Relaxed structures from a DFT study of one triplet O2 molecule in amorphous ZrO2

They can include metastable forms, forms that only their symmetry keeps from distorting, and reference structures, such as a clean host or a free molecule. Many lattices were held, and may come from another functional. Learned potentials proposed many of the starting structures, and made any amorphous part.

A cell of the film with one added O2 (74 O and 36 Zr atoms, net moment 2 μB), relaxed in r2SCAN+rVV10:
110
Lattice="11.0391 -0.1077 0.1213 -0.1052 10.7822 0.0279 0.1221 0.0259 10.953" pbc="T T T"
Zr 2.389 5.238 0.225
O 8.136 1.595 0.54
Zr 7.869 3.705 0.488
O 10.964 1.486 0.63
O 2.5 3.322 0.584
O 5.758 2.858 0.763
O 6.064 0.038 0.988
O 8.932 8.232 0.975
O 0.712 5.463 1.32
Zr 5.46 6.19 1.308
Zr 10.681 7.286 1.535
O 1.915 10.073 1.519
Zr 1.662 1.439 1.64
O 9.537 3.527 1.637
Zr 7.293 9.252 1.614
O 3.834 1.213 1.719
O 3.429 6.187 1.736
Zr 4.052 9.823 1.676
O 7.208 5.198 1.782
O 5.465 8.25 1.833
Zr 9.481 1.472 2.202
Zr 5.868 1.579 2.386
O 1.353 7.705 2.418
O 9.566 6.093 2.696
O 8.327 10.544 2.717
O 0.082 0.603 2.896
O 1.511 3.046 2.966
Zr 10.78 4.392 3.02
O 7.605 2.303 3.061
O 10.361 8.724 3.17
O 3.427 8.723 3.345
O 7.551 8.125 3.377
O 5.416 10.351 3.384
O 5.648 6.318 3.46
Zr 2.591 6.55 3.575
Zr 1.216 9.454 3.592
Zr 7.849 6.128 3.866
O 10.134 2.644 3.969
O 3.609 4.673 4.056
O 2.171 0.742 4.175
O 4.858 1.894 4.163
O 0.876 5.574 4.188
Zr 5.404 8.255 4.217
Zr 2.996 2.791 4.452
Zr 9.006 9.503 4.514
O 6.816 4.432 4.695
O 9.365 4.891 4.827
Zr 8.26 3.024 4.91
Zr 0.238 1.393 5.045
O 1.543 7.894 5.032
O 9.05 0.836 5.092
O 3.923 6.942 5.134
O 6.876 9.551 5.308
O -0.025 10.041 5.267
Zr 5.478 0.258 5.377
Zr 5.1 5.231 5.516
O 9.14 7.507 5.458
O 6.49 6.963 5.685
Zr 10.842 6.32 5.826
O 1.529 2.881 5.855
O 6.769 1.762 6.027
O 4.42 9.239 6.099
O 4.063 3.489 6.283
O 1.661 5.767 6.641
O 1.98 0.095 6.784
O 8.963 3.005 6.811
Zr 2.808 7.597 6.772
O 8.88 9.666 6.78
Zr 7.334 8.264 7.029
O 4.527 0.81 7.059
Zr 8.445 0.927 7.166
O 10.641 0.983 7.188
O 0.689 7.942 7.334
O 6.293 4.493 7.411
O 4.065 5.965 7.496
Zr 2.385 4.119 7.57
O 10.143 5.513 7.635
Zr 10.717 9.658 7.644
O 2.306 0.868 7.691
Zr 5.464 2.519 7.708
O 6.729 10.329 7.91
O 7.713 6.575 8.25
Zr 8.446 4.358 8.254
O 5.628 8.035 8.272
O 2.85 8.969 8.386
Zr 4.72 9.866 8.424
O 7.275 2.227 8.598
O 1.119 3.019 8.615
O 9.706 8.281 8.825
O 3.98 3.317 8.897
Zr 5.669 5.981 8.905
Zr 0.153 6.699 8.976
O 9.133 0.538 9.086
O 0.476 10.545 9.238
O 1.819 5.555 9.288
O 5.231 0.953 9.48
Zr 10.819 1.735 9.531
O 9.463 3.37 9.723
O 7.167 4.667 9.867
Zr 7.264 0.6 10.042
Zr 8.363 7.545 10.121
Zr 1.985 9.691 10.278
O 7.507 9.456 10.436
O 2.527 0.981 10.516
O 4.529 5.424 10.539
O 9.825 6.175 10.528
O 0.954 7.945 10.581
O 4.024 9.466 10.595
Zr 4.102 2.264 10.663
O 6.466 7.046 10.65

A cell of the film with one added O2 (74 O and 36 Zr atoms, net moment 2 μB), relaxed in r2SCAN+rVV10:
110
Lattice="11.0391 -0.1077 0.1213 -0.1052 10.7822 0.0279 0.1221 0.0259 10.953" pbc="T T T"
Zr 2.38 5.314 0.213
O 8.123 1.599 0.539
Zr 7.896 3.715 0.463
O 9.716 10.305 0.506
O 11.021 1.659 0.622
O 2.519 3.387 0.596
O 5.783 2.868 0.731
O 10.688 9.549 0.685
O 6.065 0.019 0.953
O 8.719 7.912 1.089
Zr 5.48 6.19 1.298
O 0.721 5.434 1.358
Zr 10.657 7.224 1.52
O 1.962 10.101 1.548
Zr 1.683 1.47 1.624
Zr 7.295 9.222 1.619
O 3.854 1.241 1.711
O 9.503 3.529 1.676
O 3.448 6.238 1.722
Zr 4.055 9.835 1.661
O 7.214 5.187 1.76
O 5.466 8.259 1.839
Zr 9.485 1.459 2.185
Zr 5.882 1.579 2.353
O 1.317 7.708 2.416
O 8.315 10.53 2.747
O 9.608 6.062 2.753
O 0.112 0.6 2.864
O 1.526 3.034 2.988
O 7.611 2.258 3.09
Zr 10.801 4.348 3.053
O 10.332 8.733 3.157
O 3.42 8.732 3.327
O 7.518 8.147 3.43
O 5.394 10.372 3.37
O 5.672 6.318 3.458
Zr 2.581 6.549 3.554
Zr 1.214 9.457 3.591
Zr 7.88 6.145 3.901
O 10.13 2.594 3.977
O 3.611 4.678 4.048
O 4.87 1.925 4.135
O 0.892 5.552 4.198
Zr 5.396 8.267 4.199
O 2.182 0.72 4.268
Zr 3.004 2.789 4.468
Zr 8.983 9.472 4.543
O 6.845 4.448 4.722
Zr 8.258 2.999 4.913
O 9.384 4.841 4.855
O 1.553 7.887 5.012
O 9.055 0.783 5.136
Zr 0.258 1.369 5.071
O 3.912 6.95 5.111
O 9.178 7.46 5.35
O 6.856 9.623 5.308
O 0.002 10.019 5.304
Zr 5.402 0.289 5.361
Zr 5.1 5.246 5.5
O 6.449 6.994 5.695
Zr 10.834 6.293 5.822
O 1.535 2.879 5.865
O 6.737 1.741 6.047
O 4.444 9.239 6.086
O 4.091 3.503 6.269
O 1.661 5.766 6.644
Zr 2.792 7.595 6.746
O 8.967 2.944 6.818
O 8.847 9.569 6.875
O 4.362 0.845 7.037
Zr 7.112 8.367 7.056
Zr 8.435 0.889 7.168
O 10.693 0.936 7.184
O 0.64 7.901 7.286
O 6.31 4.502 7.449
O 4.066 5.968 7.47
Zr 2.409 4.111 7.555
O 10.111 5.507 7.641
Zr 5.451 2.506 7.706
Zr 10.717 9.623 7.678
O 6.65 10.374 7.935
Zr 8.453 4.337 8.228
O 7.677 6.732 8.213
O 5.466 8.082 8.303
O 2.733 9.079 8.291
Zr 4.584 9.951 8.41
O 7.265 2.243 8.627
O 1.171 2.97 8.578
O 3.995 3.342 8.879
Zr 5.649 6.013 8.904
Zr 0.196 6.677 8.973
O 9.136 0.547 9.073
O 9.88 8.305 9.056
O 0.587 10.618 9.147
O 1.842 5.478 9.254
O 5.209 0.985 9.47
Zr 10.867 1.749 9.496
O 9.476 3.366 9.697
O 7.28 4.817 9.87
Zr 7.247 0.585 10.036
Zr 8.362 7.454 10.12
Zr 1.951 9.676 10.294
O 7.609 9.436 10.439
O 2.541 1.003 10.528
O 4.546 5.395 10.537
O 9.896 6.137 10.544
O 6.399 7.105 10.624
O 1.183 7.76 10.573
O 3.976 9.488 10.55
Zr 4.09 2.323 10.66

A cell of the film with one added O2 (74 O and 36 Zr atoms, net moment 2 μB), relaxed in r2SCAN+rVV10:
110
Lattice="11.0391 -0.1077 0.1213 -0.1052 10.7822 0.0279 0.1221 0.0259 10.953" pbc="T T T"
Zr 2.391 5.254 0.222
O 8.127 1.604 0.536
Zr 7.875 3.719 0.482
O 10.963 1.464 0.631
O 2.497 3.338 0.582
O 5.761 2.856 0.753
O 8.938 8.24 0.947
O 6.057 0.034 0.992
O 0.704 5.455 1.3
Zr 5.463 6.187 1.332
Zr 10.675 7.281 1.521
O 1.907 10.063 1.521
O 9.533 3.513 1.625
Zr 7.287 9.233 1.578
O 3.831 1.224 1.72
Zr 1.66 1.433 1.669
O 3.427 6.188 1.744
Zr 4.037 9.836 1.696
O 7.197 5.167 1.794
O 5.439 8.263 1.851
Zr 9.468 1.458 2.192
Zr 5.865 1.582 2.385
O 1.355 7.686 2.413
O 9.566 6.082 2.68
O 8.312 10.529 2.691
O 0.05 0.591 2.894
O 1.506 3.074 2.952
Zr 10.782 4.381 3.001
O 7.601 2.286 3.075
O 10.361 8.732 3.111
O 7.541 8.112 3.341
O 3.409 8.746 3.384
O 5.385 10.373 3.41
O 5.644 6.319 3.469
Zr 2.584 6.54 3.584
Zr 1.198 9.432 3.57
Zr 7.874 6.136 3.885
O 2.156 0.784 4.033
O 10.127 2.632 3.96
O 3.617 4.684 4.067
O 4.858 1.91 4.171
O 0.886 5.53 4.184
Zr 5.417 8.265 4.197
Zr 2.997 2.802 4.44
Zr 9.006 9.48 4.495
O 6.825 4.442 4.709
O 9.375 4.869 4.818
Zr 8.26 3.023 4.907
Zr 0.213 1.386 5.033
O 1.497 7.832 5.012
O 9.045 0.819 5.105
O 3.917 6.973 5.145
O 6.936 9.596 5.237
O 9.199 7.476 5.325
Zr 5.515 0.288 5.402
O 10.985 9.921 5.363
Zr 5.109 5.246 5.522
O 6.494 6.975 5.667
Zr 10.843 6.304 5.805
O 1.544 2.829 5.852
O 6.771 1.782 6.036
O 2.454 10.118 5.989
O 4.705 9.173 6.207
O 4.072 3.502 6.288
O 1.683 5.731 6.638
O 1.989 0.095 6.764
O 8.979 2.987 6.806
Zr 2.786 7.524 6.8
O 8.852 9.591 6.838
O 4.446 0.825 7.045
Zr 7.129 8.365 7.02
Zr 8.456 0.914 7.17
O 10.643 0.955 7.173
O 0.686 7.914 7.312
O 6.305 4.504 7.426
O 4.096 5.98 7.503
Zr 2.402 4.082 7.584
O 10.138 5.518 7.633
Zr 10.715 9.637 7.646
Zr 5.454 2.518 7.714
O 6.679 10.389 7.874
Zr 8.468 4.349 8.241
O 7.701 6.687 8.22
O 5.593 8.068 8.411
O 2.848 8.949 8.39
Zr 4.679 9.897 8.46
O 7.28 2.235 8.597
O 1.173 2.944 8.598
O 3.996 3.337 8.907
Zr 5.69 5.998 8.932
O 9.838 8.306 8.938
Zr 0.153 6.696 8.986
O 9.14 0.533 9.087
O 0.54 10.575 9.182
O 1.832 5.54 9.273
O 5.227 0.975 9.476
Zr 10.848 1.713 9.53
O 9.485 3.362 9.699
O 7.212 4.713 9.854
Zr 7.263 0.62 10.044
Zr 8.374 7.553 10.088
Zr 1.981 9.687 10.281
O 7.499 9.469 10.397
O 2.527 0.981 10.527
O 4.546 5.438 10.549
O 9.814 6.159 10.521
O 0.994 7.917 10.591
O 4.012 9.493 10.607
Zr 4.086 2.268 10.672
O 6.502 7.052 10.711

A cell of the film with one added O2 (74 O and 36 Zr atoms, net moment 2 μB), relaxed in r2SCAN+rVV10:
110
Lattice="11.0391 -0.1077 0.1213 -0.1052 10.7822 0.0279 0.1221 0.0259 10.953" pbc="T T T"
O 1.579 7.678 0.225
Zr 2.395 5.448 0.279
O 8.226 1.547 0.431
O 11.01 1.663 0.539
O 2.515 3.433 0.501
Zr 7.773 3.674 0.49
O 5.773 2.871 0.835
O 8.935 8.265 0.86
O 6.081 0.09 0.961
O 0.663 5.433 1.317
Zr 5.484 6.218 1.308
Zr 1.685 1.526 1.52
Zr 10.653 7.287 1.455
O 1.928 10.124 1.464
O 9.488 3.529 1.592
Zr 7.302 9.294 1.55
Zr 4.062 9.864 1.623
O 7.214 5.216 1.667
O 3.833 1.282 1.773
O 5.475 8.278 1.757
O 3.481 6.117 1.869
Zr 9.524 1.477 2.114
Zr 5.816 1.567 2.44
O 1.334 7.63 2.42
O 8.372 10.562 2.647
O 0.169 0.675 2.749
O 9.538 6.149 2.661
O 7.618 2.317 2.934
O 1.599 3.021 2.939
Zr 10.692 4.455 2.907
O 10.371 8.735 3.006
O 3.465 8.757 3.224
O 7.518 8.162 3.275
O 5.715 6.32 3.425
O 5.428 10.38 3.371
Zr 1.224 9.457 3.491
Zr 2.508 6.438 3.636
O 10.171 2.676 3.945
Zr 7.855 6.228 3.996
O 3.619 4.619 4.108
Zr 5.387 8.247 4.144
O 4.827 1.892 4.223
O 0.836 5.406 4.272
O 2.152 0.762 4.418
Zr 2.942 2.751 4.488
Zr 8.991 9.444 4.451
O 6.793 4.404 4.643
O 9.294 4.809 4.733
Zr 8.183 2.964 4.784
O 1.749 7.977 4.886
O 8.995 0.866 4.983
Zr 0.191 1.312 4.982
O 3.936 6.877 5.065
O 10.946 9.953 5.092
O 6.811 9.533 5.321
Zr 5.419 0.215 5.402
O 8.821 7.551 5.373
Zr 5.113 5.192 5.496
O 6.421 6.904 5.681
O 1.263 3.11 5.793
O 4.318 9.209 5.944
O 6.758 1.762 5.989
Zr 10.907 4.558 6.059
O 3.95 3.432 6.346
Zr 2.883 7.816 6.569
O 9.148 3.087 6.673
O 8.954 9.748 6.654
O 1.401 5.785 6.847
O 1.285 9.493 6.844
Zr 8.468 0.91 7.037
Zr 7.529 8.194 6.972
O 0.675 8.264 6.984
O 4.433 0.733 7.107
O 10.685 0.971 7.106
O 6.205 4.413 7.334
O 3.996 5.988 7.445
Zr 5.442 2.438 7.71
Zr 2.566 4.277 7.716
O 9.978 5.397 7.669
O 6.769 10.396 7.886
Zr 10.52 9.79 8.118
Zr 8.257 4.298 8.238
O 5.681 8.038 8.198
O 7.614 6.37 8.252
O 9.207 8.183 8.422
O 2.961 8.936 8.399
O 7.377 2.216 8.46
O 1.083 3.227 8.508
Zr 4.806 9.835 8.534
Zr 0.2 6.639 8.712
O 4.097 3.431 8.938
Zr 5.609 5.986 8.864
O 9.237 0.452 9.007
O 0.765 0.194 9.242
O 1.852 5.684 9.322
O 0.41 8.555 9.427
O 5.326 1.069 9.472
Zr 10.823 1.933 9.481
O 9.378 3.443 9.719
O 6.981 4.539 9.851
Zr 7.321 0.596 9.967
Zr 8.336 7.497 10.07
Zr 2 9.683 10.208
O 10.02 6.309 10.424
O 7.456 9.443 10.36
O 2.715 0.994 10.511
O 4.482 5.558 10.544
O 4.096 9.514 10.54
O 6.486 7.02 10.591
Zr 4.149 2.362 10.704

A cell of the film with one added O2 (74 O and 36 Zr atoms, net moment 2 μB), relaxed in r2SCAN+rVV10:
110
Lattice="11.0391 -0.1077 0.1213 -0.1052 10.7822 0.0279 0.1221 0.0259 10.953" pbc="T T T"
Zr 2.442 5.302 0.366
O 10.977 1.491 0.591
O 8.181 1.61 0.559
O 2.532 3.359 0.567
Zr 7.837 3.743 0.569
O 5.785 2.896 0.833
O 9.012 8.468 0.848
O 6.057 0.103 0.962
O 0.701 5.549 1.325
Zr 5.496 6.272 1.343
Zr 10.685 7.42 1.495
Zr 7.263 9.304 1.492
O 1.913 10.098 1.534
Zr 1.671 1.442 1.577
O 9.578 3.526 1.591
Zr 4.018 9.871 1.675
O 3.84 1.262 1.755
O 7.204 5.216 1.788
O 5.422 8.316 1.775
O 3.458 6.181 1.896
Zr 9.518 1.49 2.206
Zr 5.868 1.572 2.439
O 1.27 7.648 2.603
O 9.521 6.201 2.655
O 8.264 10.616 2.66
O 0.133 0.636 2.889
Zr 10.687 4.549 2.925
O 7.629 2.403 2.996
O 1.63 2.942 2.963
O 10.335 8.81 3.134
O 7.479 8.192 3.198
O 3.427 8.736 3.285
O 5.347 10.426 3.382
O 5.684 6.366 3.458
Zr 1.244 9.454 3.64
Zr 2.527 6.501 3.705
Zr 7.822 6.25 3.933
O 10.176 2.73 3.971
O 3.67 4.638 4.112
O 4.849 1.955 4.21
O 0.98 5.257 4.246
Zr 5.349 8.309 4.156
O 2.18 0.736 4.446
Zr 8.924 9.505 4.435
Zr 2.969 2.803 4.504
O 6.819 4.489 4.733
Zr 8.198 3.035 4.848
O 9.328 4.881 4.761
O 9.056 0.852 5.021
Zr 0.233 1.355 4.988
O 3.909 6.898 5.149
O 1.842 8.14 5.156
O 6.818 9.633 5.227
O 8.544 7.657 5.301
O -0.02 10.01 5.258
Zr 5.426 0.297 5.434
Zr 5.095 5.245 5.56
O 10.88 6.889 5.552
O 6.277 7.003 5.743
O 1.268 3.051 5.8
O 4.397 9.272 5.931
O 6.82 1.838 6.009
Zr 10.973 4.552 6.106
O 3.99 3.513 6.404
O 10.373 7.488 6.507
O 9.223 3.102 6.705
Zr 3.029 7.885 6.783
O 8.915 9.666 6.771
O 1.496 5.651 6.882
Zr 7.283 8.316 6.921
O 4.483 0.877 7.113
Zr 8.518 0.914 7.091
O 10.736 0.94 7.124
O 6.293 4.534 7.434
O 4.044 6.026 7.571
Zr 10.829 9.629 7.569
Zr 5.488 2.539 7.731
O 6.732 10.43 7.746
Zr 2.594 4.265 7.846
O 1.196 8.169 7.808
O 10.119 5.315 7.851
O 7.713 6.675 8.243
O 3.032 9.518 8.245
Zr 8.393 4.294 8.33
O 5.531 8.083 8.251
O 7.398 2.28 8.478
O 1.194 3.057 8.56
Zr 4.888 9.969 8.654
O 9.885 8.299 8.806
Zr 5.702 6.067 8.936
Zr 0.285 6.703 8.892
O 9.2 0.583 9.033
O 4.179 3.453 9.045
O 0.554 10.66 9.135
O 1.916 5.591 9.438
O 5.385 1.115 9.504
Zr 10.892 1.763 9.495
O 9.463 3.337 9.754
O 7.152 4.678 9.91
Zr 7.401 0.716 10.022
Zr 8.476 7.608 10.051
Zr 2.026 9.72 10.115
O 7.41 9.528 10.261
O 2.614 0.993 10.501
O 4.534 5.634 10.589
O 9.926 6.299 10.555
O 1.067 8.001 10.646
O 4.062 9.486 10.592
Zr 4.169 2.29 10.742
O 6.611 7.094 10.699

A cell of the film (72 O and 36 Zr atoms), relaxed in r2SCAN+rVV10:
108
Lattice="11.0391 -0.1077 0.1213 -0.1052 10.7822 0.0279 0.1221 0.0259 10.953" pbc="T T T"
Zr 2.435 5.276 0.333
O 8.184 1.566 0.515
O 10.977 1.477 0.576
O 2.524 3.34 0.562
Zr 7.794 3.691 0.562
O 5.756 2.847 0.835
O 8.993 8.422 0.856
O 6.055 0.069 0.989
O 0.693 5.538 1.305
Zr 5.488 6.228 1.361
Zr 10.679 7.394 1.479
Zr 7.28 9.289 1.544
O 1.921 10.091 1.514
Zr 1.666 1.445 1.583
O 9.56 3.514 1.564
Zr 4.033 9.832 1.672
O 3.826 1.227 1.75
O 7.171 5.156 1.782
O 5.456 8.278 1.799
O 3.449 6.141 1.88
Zr 9.509 1.473 2.177
Zr 5.838 1.546 2.452
O 1.311 7.673 2.494
O 9.507 6.185 2.638
O 8.289 10.591 2.684
O 0.128 0.632 2.874
Zr 10.671 4.532 2.897
O 7.612 2.379 2.957
O 1.605 2.977 2.962
O 10.349 8.785 3.133
O 7.521 8.173 3.287
O 3.438 8.721 3.296
O 5.372 10.385 3.412
O 5.693 6.342 3.482
Zr 1.228 9.433 3.623
Zr 2.502 6.516 3.681
O 10.162 2.724 3.939
Zr 7.854 6.249 4.018
O 3.608 4.646 4.131
O 4.829 1.916 4.22
Zr 5.364 8.269 4.205
O 0.845 5.429 4.269
O 2.16 0.752 4.429
Zr 2.961 2.785 4.507
Zr 8.955 9.472 4.471
O 6.801 4.453 4.723
O 9.31 4.853 4.745
Zr 8.183 3.007 4.817
O 9.042 0.869 5
Zr 0.212 1.365 4.976
O 3.914 6.896 5.143
O 1.739 8.047 5.077
O 6.819 9.544 5.304
O -0.017 10.019 5.265
Zr 5.43 0.233 5.448
O 8.809 7.572 5.417
Zr 5.091 5.231 5.553
O 6.402 6.954 5.729
O 1.241 3.092 5.776
O 6.788 1.802 5.999
O 4.359 9.229 5.997
Zr 10.948 4.586 6.076
O 3.964 3.485 6.391
O 9.17 3.113 6.689
Zr 2.875 7.8 6.729
O 8.888 9.742 6.682
O 1.494 5.697 6.84
Zr 7.478 8.21 6.98
O 4.447 0.816 7.112
Zr 8.493 0.947 7.086
O 10.715 0.985 7.111
O 6.242 4.481 7.407
O 4.032 6.021 7.552
O 0.941 8.137 7.584
Zr 10.744 9.656 7.559
Zr 5.461 2.493 7.725
Zr 2.57 4.262 7.818
O 10.079 5.372 7.757
O 6.752 10.431 7.818
Zr 8.357 4.298 8.31
O 7.7 6.481 8.28
O 5.687 8.049 8.274
O 2.974 9.254 8.303
O 7.367 2.26 8.481
O 1.186 3.059 8.547
O 9.595 8.238 8.554
Zr 4.859 9.878 8.572
Zr 0.229 6.699 8.824
Zr 5.679 6.012 8.928
O 9.195 0.542 9.012
O 4.141 3.423 9.025
O 0.549 10.63 9.102
O 1.871 5.611 9.405
O 5.338 1.049 9.492
Zr 10.871 1.761 9.479
O 9.473 3.335 9.705
O 7.084 4.574 9.903
Zr 7.363 0.651 9.995
Zr 8.417 7.589 10.061
Zr 2.014 9.732 10.155
O 7.413 9.487 10.326
O 2.581 0.997 10.491
O 9.911 6.308 10.497
O 4.514 5.596 10.585
O 0.968 8.04 10.553
O 4.064 9.477 10.584
Zr 4.159 2.26 10.723
O 6.597 7.017 10.696

A cell of the film with one added O2 (74 O and 36 Zr atoms, net moment 2 μB), relaxed in r2SCAN+rVV10:
110
Lattice="11.2034 0.2248 0.1488 0.2225 10.8164 -0.2101 0.1479 -0.2102 11.0925" pbc="T T T"
Zr 3.061 7.902 0.071
O 2.523 1.568 0.379
O 1.167 3.812 0.37
Zr 0.265 2.041 0.528
Zr 3.267 3.753 0.48
O 5.345 4.37 0.521
O 9.262 0.944 0.74
Zr 0.651 5.757 0.693
O 6.852 7.358 0.686
O 6.815 9.972 0.722
Zr 8.438 3.257 0.922
O 9.684 5.436 0.886
O 5.159 1.372 0.986
O 2.769 5.49 1.372
O 10.809 9.919 1.44
O 1.587 7.64 1.618
O 4.397 7.547 1.712
Zr 5.808 5.85 1.759
O 9.122 7.834 1.902
O 10.077 2.88 2.072
O 7.543 4.666 2.131
Zr 3.145 1.047 2.359
O 0.841 1.101 2.41
O 3.625 3.072 2.421
Zr 7.322 8.823 2.353
Zr 9.676 0.785 2.747
O 7.749 1.842 2.685
O 11.188 6.222 2.8
Zr 11.074 8.471 2.813
O 2.932 10.006 2.787
Zr 9.005 5.936 2.899
Zr 2.863 6.78 3.135
O 7.09 6.848 3.209
O 5.029 0.464 3.284
O 4.711 5.515 3.445
O 8.411 10.263 3.396
O 10.931 10.163 3.937
O 6.172 8.895 4.107
O 2.142 5.129 4.237
Zr 4.318 9.78 4.238
Zr 6.74 1.236 4.266
O 2.694 1.667 4.311
O 1.285 7.684 4.292
O 9.798 7.712 4.38
Zr 0.896 0.596 4.508
Zr 3.654 3.693 4.512
O 9.712 4.924 4.531
O 10.248 1.786 4.575
O 3.888 7.786 4.606
O 5.474 2.838 4.763
Zr 0.258 5.824 4.847
Zr 5.743 6.86 4.908
O 7.819 2.655 5.43
Zr 9.264 9.506 5.448
O 2.505 10.111 5.372
O 7.212 5.622 5.592
Zr 9.702 3.295 5.805
O 4.791 0.226 5.986
O 4.648 5.135 5.953
O 7.483 0.059 6.07
O 0.287 4.138 6.092
O 0.973 1.491 6.339
Zr 6.423 3.893 6.349
O 3.253 2.92 6.483
Zr 1.47 8.619 6.532
O 10.908 10.211 6.485
O 0.429 6.804 6.59
O 8.542 8.185 6.681
Zr 2.965 0.887 6.874
O 5.785 7.397 6.897
O 8.48 4.418 7.302
Zr 7.831 6.539 7.479
O 2.96 7.783 7.486
Zr 6.089 0.324 7.596
Zr 1.583 3.504 7.557
O 10.127 2.522 7.77
O 2.446 5.288 7.796
Zr 4.252 6.271 7.845
O 1.983 10.286 7.803
O 6.316 2.292 7.894
O 6.05 4.981 8.178
Zr 11.111 0.789 8.252
O 4.175 0.369 8.477
O 0.361 8.451 8.481
Zr 0.703 6.445 8.646
O 1.84 1.818 8.656
O 9.639 6.241 8.814
Zr 9.607 4.094 9.047
O 0.354 4.411 9.017
O 6.804 10.046 9.016
O 9.709 10.821 9.023
O 7.343 7.227 9.278
O 4.1 3.443 9.679
Zr 6.101 3.566 9.657
O 4.681 7.004 9.799
Zr 2.663 -0.095 9.893
O 0.508 0.327 10.182
O 2.078 6.279 10.217
O 7.971 4.556 10.279
Zr 6.135 8.479 10.289
Zr 10.984 9.456 10.447
O 8.997 8.86 10.544
O 1.917 9.095 10.542
Zr 7.999 0.054 10.579
O 7.361 2.042 10.557
O 10.103 2.843 10.564
O 4.343 9.474 10.591
Zr 8.895 6.81 10.746
O 5.177 1.123 10.844
O 10.983 7.244 10.808

A cell of the film with one added O2 (74 O and 36 Zr atoms, net moment 2 μB), relaxed in r2SCAN+rVV10:
110
Lattice="11.2034 0.2248 0.1488 0.2225 10.8164 -0.2101 0.1479 -0.2102 11.0925" pbc="T T T"
Zr 3.075 7.923 0.084
O 1.187 3.813 0.321
O 2.513 1.552 0.391
O 5.285 4.521 0.443
Zr 0.284 2.046 0.526
Zr 3.27 3.736 0.503
Zr 0.67 5.756 0.693
O 6.866 7.386 0.694
O 6.851 9.998 0.745
O 9.234 1.009 0.766
O 5.034 1.351 0.778
Zr 8.49 3.279 0.874
O 9.699 5.435 0.866
O 5.793 2.075 1.437
O 2.731 5.474 1.426
O 10.798 9.935 1.425
O 1.591 7.658 1.616
O 4.399 7.554 1.72
Zr 5.817 5.886 1.759
O 9.139 7.829 1.895
O 10.111 2.926 2.06
O 7.542 4.659 2.089
Zr 3.146 1.017 2.35
O 0.854 1.106 2.416
O 3.6 3.065 2.428
Zr 7.344 8.831 2.365
Zr 9.691 0.806 2.765
O 7.831 1.839 2.808
O 11.191 6.226 2.796
Zr 11.073 8.483 2.8
O 2.929 9.992 2.798
Zr 9.012 5.925 2.877
Zr 2.858 6.78 3.142
O 7.117 6.845 3.218
O 5.041 0.441 3.283
O 4.72 5.523 3.442
O 8.435 10.241 3.421
O 10.949 10.169 3.933
O 6.176 8.886 4.11
Zr 4.326 9.778 4.248
Zr 6.747 1.218 4.324
O 2.718 1.643 4.315
O 2.151 5.135 4.255
O 1.283 7.69 4.292
O 9.807 7.724 4.381
Zr 0.915 0.595 4.515
Zr 3.653 3.687 4.518
O 9.695 4.936 4.528
O 10.272 1.8 4.586
O 3.887 7.784 4.631
O 5.482 2.843 4.761
Zr 0.255 5.828 4.839
Zr 5.747 6.855 4.902
Zr 9.274 9.505 5.443
O 2.52 10.101 5.388
O 7.815 2.65 5.473
O 7.21 5.64 5.621
Zr 9.694 3.308 5.799
O 4.653 5.144 5.946
O 4.807 0.226 5.997
O 7.49 0.055 6.087
O 0.296 4.128 6.057
O 0.996 1.484 6.342
Zr 6.414 3.903 6.361
O 3.259 2.91 6.481
Zr 1.438 8.627 6.525
O 10.917 10.223 6.481
O 0.437 6.783 6.586
O 8.542 8.198 6.687
Zr 2.978 0.883 6.885
O 5.761 7.423 6.895
O 8.471 4.427 7.313
Zr 1.568 3.495 7.54
Zr 7.843 6.561 7.494
Zr 6.094 0.327 7.618
O 2.822 7.717 7.598
O 10.163 2.549 7.758
O 2.518 5.223 7.827
Zr 4.268 6.299 7.842
O 1.986 10.284 7.809
O 6.324 2.29 7.876
O 6.002 4.968 8.199
Zr 11.124 0.807 8.261
O 4.185 0.358 8.498
O 0.317 8.456 8.453
Zr 0.818 6.478 8.643
O 1.828 1.821 8.658
O 9.622 6.263 8.81
Zr 9.622 4.127 9.029
O 0.367 4.464 8.978
O 6.806 10.062 9.044
O 9.497 0.025 9.245
O 7.329 7.239 9.288
Zr 6.096 3.536 9.659
O 4.156 3.166 9.757
O 4.682 7.068 9.785
Zr 2.676 -0.087 9.901
O 0.514 0.322 10.193
O 2.138 6.252 10.243
O 7.997 4.535 10.279
Zr 6.141 8.511 10.312
Zr 10.996 9.447 10.427
O 7.326 2.027 10.545
O 10.139 2.848 10.528
O 9.009 8.866 10.542
O 1.927 9.075 10.498
Zr 8.007 0.064 10.592
Zr 8.91 6.824 10.732
O 4.353 9.52 10.652
O 11.019 7.243 10.787
